DFT results

compound, space group, system, functional, result
Li₃CaMg₂C₃P₃, "P3̄m1, #164", -, PBEsol, atomic volume 16.3 Å3/atom
FeSn₂SbO₈, "Cmmm, #65", -, r2SCAN+U, atomic volume 11.6 Å3/atom
Na4Cu2TiSnO8, P-1, -, r2SCAN+U, volumetric mass density 4.85 g/cm³; energy above the convex hull of competing phases 44 meV/atom
ScGaAs₂, "Pmc2₁, #26", -, DD-r2SCANH with spin-orbit coupling, energy by which the lowest direct gap exceeds the band gap with the DD-r2SCANH functional 0.35 eV
stannite Ag₂ZnSiSe₄, -, "temperature: 600, bands: hse06, carriers: holes, doping: 19", "AMSET without the carriers' screening of phonons (r2SCAN's bands fitted to HSE06's, with spin-orbit coupling)", "thermoelectric power from AMSET for 10¹⁹ holes/cm³ at 600 K 479 μV K⁻¹; AMSET power factor S²σ at optimal hole doping at 600 K 10.4 μW/(cm K²); AMSET best-axis power factor S²σ at optimal hole doping at 600 K 12.1 μW/(cm K²); best-to-worst-axis S²σ ratio at 600 K from AMSET, at the hole concentration that maximises the best-axis S²σ 1.7; figure of merit zT at 600 K and optimal hole doping, using an assumed value of κl 0.49"
BaMgZnP₂, "P3m1, #156", carriers: electrons, a thermal average over PBEsol's bands (fitted to HSE06's), electron conductivity effective mass (HSE06) 0.413 m_0
BaPdS₂, "Cmcm, #63", (110) face, r2SCAN+rVV10, ionisation energy 3.44 eV
(C₂H₆)(CH₄)(HCl)₂(PBrF₂), "P1, #1", -, HSE06, calculated minimum direct band gap 6.20 eV
TiMn20Si7, R-3, "double counting: fixed, bands: r2scan, kelvin: 600", r2SCAN+DMFT at 600 K with a fixed double counting, relative change in resistivity for a tenfold reduction in the assumed scattering rate 54 %
NaLiCu₂O₄, "P2/m, #10", -, r2SCAN+U, net spin moment 0.00 Bohr magnetons per atom
AuGaS₂, "Fdd2, #43", -, r2SCANh, formation energy -0.50 eV per atom
Cs₄PbFeO₆, "Amm2, #38", -, r2SCAN+U, net spin moment 0.00 Bohr magnetons per atom